Simulation summary

| crystal | method | remark | result |
|---|---|---|---|
| film of platinum digermanide (010) [Pnnm] on zirconia(11-1) [P2_1/c] | r2SCAN+rVV10 with HSE06 band edges | this method failed a lab check: a barrier's change between two metals on one substrate | n-type SBH 1.34 eV; p-type SBH 3.86 eV |
| film of copper(100) [Fm-3m] on AlGaAs2(001) [P-4m2] [zincblende (100)] | r2SCAN+rVV10 with HSE06 band edges | this method failed a lab check: a barrier's change between two metals on one substrate | n-type SBH 0.973 eV; p-type SBH 0.777 eV |
| film of tungsten mononitride (10-10) [P-6m2] on AlO2H(100) [Pnma] | r2SCAN+rVV10 with HSE06 band edges | this method failed a lab check: a barrier's change between two metals on one substrate | n-type SBH 3.12 eV; p-type SBH 4.73 eV |
| film of AuSn(10-10) [P6_3/mmc] on strontium titanate (100) [Pm-3m], coincidence cell 2 | r2SCAN+rVV10 with HSE06 band edges | this method failed a lab check: a barrier's change between two metals on one substrate | n-type SBH 0.433 eV; p-type SBH 2.90 eV |
| scandium(0001)/single-layer tin diselenide contact | r2SCAN+rVV10 with HSE06 band edges | the sheet didn't stay whole; this method failed a lab check: a barrier's change between two contacts, against spectra | n-type SBH 0.662 eV; p-type SBH 0.773 eV |
| Fm-3m ScAs(100) on P42/nmc Zn3P2(100), fit 2 | r2SCAN+rVV10 with HSE06 band edges | this method failed a lab check: a barrier's change between two metals on one substrate | n-type SBH 0.976 eV; p-type SBH 0.195 eV |
| film of silver(100) [Fm-3m] on MgRh2O4(100) [Fd-3m] | r2SCAN+rVV10 with HSE06 band edges | this method failed a lab check: a barrier's change between two metals on one substrate | n-type SBH 1.81 eV; p-type SBH 1.31 eV |
| InGaAs2(110)–lithium interface | r2SCAN with HSE06 band edges | this method failed a lab check: a barrier's change between two contacts on one III–V crystal; this method failed a lab check: a barrier's change between two nitrides or other such compounds on Si or Ge | n-type SBH -0.769 eV; p-type SBH 1.29 eV |
| film of silver(100) [Fm-3m] on lead sesquioxide (10-1) [P2_1/c] | r2SCAN+rVV10 with HSE06 band edges | this method failed a lab check: a barrier's change between two metals on one substrate | n-type SBH 0.338 eV; p-type SBH 1.65 eV |
| antimony(0001)/single-layer phosphorene contact | r2SCAN+rVV10 with HSE06 band edges | this method failed a lab check: a barrier's change between two contacts, against spectra | n-type SBH 0.551 eV; p-type SBH 0.966 eV |
| film of SrSn(001) [Cmcm] on copper(I) chloride (110) [F-43m] | r2SCAN+rVV10 with HSE06 band edges | this method failed a lab check: a barrier's change between two metals on one substrate | n-type SBH 0.956 eV; p-type SBH 1.41 eV |
| Hf-terminated strontium hafnate (010) covered by nickel(111) | r2SCAN+rVV10 with HSE06 band edges | - | n-type SBH 2.74 eV |
| film of VNi3(001) [I4/mmm] on platinum(II) sulfide (101) [P4_2/mmc] | r2SCAN+rVV10 with HSE06 band edges | this method failed a lab check: a barrier's change between two metals on one substrate | n-type SBH 0.945 eV; p-type SBH 0.622 eV |
| film of sodium(110) [Im-3m] on magnesium silicon nitride (010) [Pna2_1] | r2SCAN+rVV10 with HSE06 band edges | this method failed a lab check: a barrier's change between two metals on one substrate | n-type SBH 2.46 eV; p-type SBH 3.13 eV |
| film of niobium disilicide (0001) [P6_222] on potassium peroxide (111) [Cmce] | r2SCAN+rVV10 with HSE06 band edges | this method failed a lab check: a barrier's change between two metals on one substrate | n-type SBH 2.69 eV; p-type SBH 1.55 eV |
| P4/mmm CoPt(101) on F-43m BAs(110) | r2SCAN+rVV10 with HSE06 band edges | this method failed a lab check: a barrier's change between two metals on one substrate | n-type SBH 1.33 eV; p-type SBH 0.425 eV |
| film of tungsten carbide (11-20) [P-6m2] on cadmium chloride (0001) [R-3m] | r2SCAN+rVV10 with HSE06 band edges | this method failed a lab check: a barrier's change between two metals on one substrate | n-type SBH 0.434 eV; p-type SBH 4.43 eV |
| film of molybdenum(100) [Im-3m] on zinc fluoride (100) [P4_2/mnm] | r2SCAN+rVV10 with HSE06 band edges | this method failed a lab check: a barrier's change between two metals on one substrate | n-type SBH 1.24 eV; p-type SBH 4.92 eV |
| film of holmium arsenide (100) [Fm-3m] on tellurium(10-10) [P3_121], coincidence cell 2 | r2SCAN+rVV10 with HSE06 band edges | this method failed a lab check: a barrier's change between two metals on one substrate; 4f levels left out | n-type SBH 0.208 eV; p-type SBH 0.203 eV |
| InGaAs2(001)–Rh2Ge interface | r2SCAN with HSE06 band edges | this method failed a lab check: a barrier's change between two contacts on one III–V crystal; this method failed a lab check: a barrier's change between two nitrides or other such compounds on Si or Ge | n-type SBH 0.0617 eV; p-type SBH 0.457 eV |
| Ni on AlAs(001) | r2SCAN with HSE06 band edges | this method failed a lab check: a barrier's change between two contacts on one III–V crystal; this method failed a lab check: a barrier's change between two nitrides or other such compounds on Si or Ge | n-type SBH 0.928 eV; p-type SBH 1.07 eV |
| C2/m Pt3Si(10-1) on P4mm BaTiO3(110) | r2SCAN+rVV10 with HSE06 band edges | this method failed a lab check: a barrier's change between two metals on one substrate | n-type SBH 0.123 eV; p-type SBH 3.16 eV |
| film of ruthenium aluminide (110) [Pm-3m] on silica(01-11) [P3_221] | r2SCAN+rVV10 with HSE06 band edges | this method failed a lab check: a barrier's change between two metals on one substrate | n-type SBH 3.44 eV; p-type SBH 4.42 eV |
| film of aluminum(110) [Fm-3m] on copper(I) bromide (110) [F-43m] | r2SCAN+rVV10 with HSE06 band edges | this method failed a lab check: a barrier's change between two metals on one substrate | n-type SBH 1.06 eV; p-type SBH 1.13 eV |